Simulation summary

## AuNiSr3 [No. 12], (110) slab, film thickness 12.0 Å
hybrid DFT (HSE06) results
remark: doubtful: it includes the strain energy of another functional's geometry
γ_surf: 0.59 J/m^2